r2SCAN+rVV10 predicts that the reaction CH3* + H* → CH4(g) (recombinative desorption) at neighbouring atoms of two dimers in one row (Ge-CH3 and Ge-H) on otherwise H-covered Ge(001)-2×1 (2.56 nm² cell) (remark: this method missed its lab check on barriers) has an activation barrier of 2.55 eV and a reverse barrier (from the adsorbed products) of 1.40 eV.
r2SCAN+rVV10 predicts that the reaction SiCl3CH3(g) → SiCl2CH3* + Cl* (dissociative adsorption; SiCl2CH3 goes to the C atom and Cl to the Si atom) at two bonded surface atoms (bare Si and bare C) on otherwise H-terminated 4H-SiC(11-20) (1.07 nm² cell) (remark: this method missed its lab check on barriers) has an activation barrier (from the adsorbed state) of 0.52 eV, a transition-state energy (relative to the separated reactants) of -0.14 eV, a reverse barrier of 1.30 eV and an overall barrier (largest rise from any state to a later one) of 0.52 eV.
HSE06-D3(BJ)//r2SCAN+rVV10 predicts that the reaction SiH2(g) + H* → SiH3* (insertion in a surface bond) at a surface N atom on H-covered GaN(000-1) (H on three top atoms in four, 1.05 nm² cell) (remark: not checked against measurements) has an activation barrier (from the adsorbed state) of 3.14 eV and a reverse barrier of 3.42 eV.
r2SCAN+rVV10 predicts that the reaction O-Sn(tBu)(NMe2)2* + H2O → O-Sn(tBu)(NMe2)(OH)* + HNMe2 (co-reactant's ligand exchange; following O-H* + Sn(tBu)(NMe2)3 → O-Sn(tBu)(NMe2)2* + HNMe2; the grafted Sn is bonded to one O and one OH of the surface) on hydroxyl-terminated β-Ga2O3(010), 5.8 terminal OH and 5.8 bridging OH per nm² (1.37 nm² cell) (remark: this method missed its lab check on barriers; a higher saddle may lie on the way; a lower path may exist; the barrier may be largely the molecule's release from another site) has an activation barrier (from the adsorbed state) of 1.08 eV, a transition-state energy (relative to the separated reactants) of 0.20 eV and a reverse barrier (from the adsorbed products) of 0.36 eV.
HSE06-D3(BJ)//r2SCAN+rVV10 with a ωB97M-V cluster correction gives the reaction N-H* + N-Ta(NH2)4* → (N)2Ta(NH2)3* + NH3 (condensation; following N-H* + TaCl5 → N-TaCl4* + HCl and then N-TaCl4* + NH3 → N-TaCl3(NH2)* + HCl and then N-TaCl3(NH2)* + NH3 → N-TaCl2(NH2)2* + HCl and then N-TaCl2(NH2)2* + NH3 → N-TaCl(NH2)3* + HCl and then N-TaCl(NH2)3* + NH3 → N-Ta(NH2)4* + HCl; the grafted Ta is bonded to one NH of the surface) on β-Si3N4(0001) with 6.0 NH2 and 6.0 NH per nm² (1.50 nm² cell) (remark: not checked against measurements; may be largely strain) an activation barrier of 1.22 eV and a reverse barrier (from the adsorbed products) of 0.70 eV.
ωB97M-V//r2SCAN+rVV10 gives the ligand transfer F* + Hacac → acac* + HF, which hands acac to a top Al atom (originally bonded to 5 F) on amorphous AlF3 (1.39 nm² cell) (remark: r2SCAN+rVV10 missed its lab check on barriers; a higher saddle may lie on the way; a lower path may exist; one site of one small amorphous model; the barrier may be largely the molecule's release from another site) an activation barrier (from the adsorbed state) of 1.64 eV, a transition-state energy (relative to the separated reactants) of -0.55 eV and a reverse barrier (from the adsorbed products) of 0.50 eV.
rev-vdW-DF2//r2SCAN+rVV10 gives the reaction O-Zr(C5H5)(NMe2)2* → O-ZrH(C5H5)(NMe2)* + MeN=CH2 (β-hydride elimination; following O-H* + ZrCp(NMe2)3 → O-Zr(C5H5)(NMe2)2* + HNMe2; the grafted Zr is bonded to two O of the surface) on hydroxylated m-ZrO2(-111) with 4.5 bridging OH groups per nm² (1.33 nm² cell) (remark: not checked against measurements; a lower path may exist; the saddle may be that of another motion) an activation barrier of 2.12 eV and a reverse barrier (from the adsorbed products) of 1.26 eV.
rev-vdW-DF2//r2SCAN+rVV10 gives the reaction Ni(CO)4 → Ni(CO)3* + CO (neutral ligand's displacement) on α-cristobalite SiO2(101) with 4.9 Q3 silanols (single Si-OH) per nm² (1.63 nm² cell) (remark: not checked against measurements) an activation barrier (from the adsorbed state) of 1.18 eV, a transition-state energy (relative to the separated reactants) of 0.80 eV, a reverse barrier (from the adsorbed products) of 0.08 eV and an overall barrier (largest rise from any state to a later one, desorption included) of 1.23 eV.